First-principles data

compound, symmetry, case, functional, remark, result, expt.
open-framework elemental silicon (Si24), -, "Zn_Si (site 1 of 3), 1 out of 60", DFT (r2SCAN), "doubtful: the moment doesn't fit the electron count, so bands are partly filled on this k-mesh", calculated widest gap near the Fermi level 0.375 eV; calculated gap between filled and empty levels 0.000 eV, "undoped Si (Si24, orthorhombic, Cmcm): band gap 1.3 eV (direct, approximate value)"
Ga1 N8 Sc5 Y2, C222, "neutral v_N (next to 1 Ga, 4 Sc and 1 Y), 32-site supercell, all Δμ = 0 relative to the elemental phases", DFT (r2SCAN), -, formation energy 3.1 eV, -
Co1 Ga2 Mn1, P4/mmm, -, DFT (r2SCAN), doubtful, lattice constant a 2.806 Å; lattice constant c 6.499 Å, -
Mn3 Rh1 Te8, R-3m, "free-standing 2D crystal, 2-layer stack", DFT (PBEsol), -, magnetic moment 0.7 μB/atom, -
(110) Ag1 Pt1 Y2 surface, P4/mmm, slab thickness = 7.4 Å, HSEsol, doubtful, density of states within about 0.2 eV of the Fermi level 0.559 states/eV per atom, -
Al2 Cu1 Ni1, Fm-3m, "Li_Cu, 1 out of 8", DFT (r2SCAN), -, density of states within about 0.4 eV of the Fermi level 0.223 states/eV per atom, -
(100) Pd7 Si2 Y1 surface, I4/mmm, slab thickness = 6.0 Å, DFT (r2SCAN), -, mean distance to the nearest neighbour 2.498 Å; distance between the film's outermost nuclei 4.087 Å; shortest distance between two atoms 2.401 Å, -
Ag2 Bi1 K4 Sb1, Amm2, "neutral v_Bi, 32-atom host supercell", hybrid DFT (HSE06), "doubtful: the moment doesn't fit the electron count, so bands are partly filled on this k-mesh", calculated widest gap near the Fermi level 0.878 eV; calculated gap between filled and empty levels 0.000 eV; net spin moment of the cell 0.750 μB; largest spin moment on one atom 0.024 μB, -
(100) Au2 Pd1 Zn6 surface, C2/m, slab thickness = 8.3 Å, mBEEF, doubtful: it includes the strain energy of another functional's geometry, surface energy 1.1 J/m2, -
epsilon-tricobalt nitride, -, "C_N, 1 out of 6", DFT (PBEsol), -, lattice constant a 4.463 Å; lattice constant c 4.281 Å; mean distance from the doped site to its 6 nearest neighbours 1.859 Å; change in volume per atom 0.103 %, -
(100) Si2 Ti2 V1 surface, P4/mbm, slab thickness = 12.9 Å, DFT (PBEsol), -, density of states within about 0.2 eV of the Fermi level 0.692 states/eV per atom; spin polarisation near the Fermi level -7.78 %; largest spin moment on one atom 1.006 μB, -
Al1 Au2 Sr2, Fdd2, -, DFT (r2SCAN), -, density of states within about 0.2 eV of the Fermi level 0.609 states/eV per atom, -
(100) Al5 Co2 Ta1 surface, I4/mmm, slab thickness = 9.7 Å, DFT (r2SCAN), -, work function 4.7 eV, -
(001) Mo1 Nb2 W8 surface, C2/m, slab thickness = 13.7 Å, DFT (PBEsol), -, density of states within about 0.2 eV of the Fermi level 0.747 states/eV per atom, -
Ag8 Sn1, I4/mmm, -, r2SCAN+SOC, -, density of states within about 0.4 eV of the Fermi level 0.262 states/eV per atom, -
Ca2MnO3, Immm, -, MACE-MPA-0 (machine-learned potential), -, bulk modulus 116 GPa, -
(010) Al1 Ba1 Cu2 surface, Pmmn, slab thickness = 10.4 Å, PET-MAD-S 1.6 (machine-learned potential), -, surface energy 1.0 J/m2, -
Rb2ScAlF4Cl4, I4/mmm, -, PET-MAD-S 1.6 (machine-learned potential), -, shear modulus (Hill average) 27.45 GPa; Young's modulus (Hill average) 69.42 GPa; highest zone-centre vibration of the computed cell 571.0 cm⁻¹; energy of mixing from RbScF2Cl2 and RbAlF2Cl2 in the P4/mmm structure -11.59 meV/atom; Poisson's ratio (Hill average) 0.264; longitudinal speed of sound in a polycrystal 5.329 km/s, -
(110) Ag1 Mg1 Y2 surface, P4/mmm, slab thickness = 5.2 Å, HISS, -, density of states within about 0.2 eV of the Fermi level 0.929 states/eV per atom, -
Ca2Pt7CuP3, I-4m2, "neutral P vacancy (5-fold site), 26-atom cell, from the pure elements", DFT (r2SCAN), doubtful: the cell's symmetry or starting geometry may have kept it from a lower structure, formation energy 3.3 eV, -
PbTe3, P4/nmm, "Se substituting for Te (next to 6 Te), 1 in 24", r2SCAN+rVV10+SOC, doubtful: it includes the strain energy of another functional's geometry, substitution energy 0.1 eV, -
Sc5SnBi4, I4/m, "As substituting for Bi, 1 in 12", r2SCAN+SOC, -, density of states within about 0.4 eV of the Fermi level 0.318 states/eV per atom, -
Ba1 Cu1 Si1, P4/nmm, -, rVV10, doubtful: it includes the strain energy of another functional's geometry, formation energy -0.2 eV/atom, -
(311) L12 Pt₃Ag surface, Pm-3m, slab thickness = 3.6 Å, SOGGA, doubtful, density of states within about 0.2 eV of the Fermi level 1.370 states/eV per atom, -
B1 C7 K8, P2, widely separated impurity pair, MS0, doubtful, calculated widest gap near the Fermi level 1.669 eV, -
CaCoMnGe2, I-4m2, "(100) surface, 7.9 Å film", HSEsol, doubtful, work function 4.0 eV, -
Nb1 Pd6 Zn1, P4/mmm, "neutral v_Zn, 32-atom host supercell", hybrid DFT (HSE06), -, density of states within about 0.4 eV of the Fermi level 0.428 states/eV per atom, -
Co1 Mo2 Ta6 W3, Immm, -, DFT (PBEsol), -, bulk modulus 252 GPa, -
(11-20) Al1 Co1 Cu6 surface, R-3m, slab thickness = 6.0 Å, DFT (r2SCAN), -, surface energy 1.7 J/m2, -
Cu2 Ga1 Mn1 Se4, I-42m, "neutral v_Mn, 32-atom host supercell", PBEsol+DMFT, -, largest lasting moment of a d shell in the paramagnet 4.294 μB; largest instantaneous moment of a d shell 4.360 μB, -
(111) L12 titanium trialuminide surface, Pm-3m, slab thickness = 4.6 Å, DFT (PBEsol), -, work function 4.4 eV, -
In8Se3S, Cm, -, hybrid DFT (HSE06), -, density of states within about 0.4 eV of the Fermi level 0.205 states/eV per atom; energy of mixing from In2Se and In2S in the Cmcm structure 2.495 meV/atom, -